At the HISS level, a Ge dangling bond (backed by three Ge) near the interface of HfO2 on Ge(001) (0.6 Å into the Ge from interface 1, the upper (001) face of Ge against HfO2, total charge +1, reaction: Ge-H → bare Ge + H in a nearby bond) (remark: one path at one site in one model; a route with other bond changes is lower; an end point may not be fully relaxed; may include a change elsewhere in the stack; more than one step, with one saddle converged; not checked against measurements) shows an energy of the transition state relative to the neutral passivated site alone and a hole at the valence-band edge of Ge of 2.06 eV.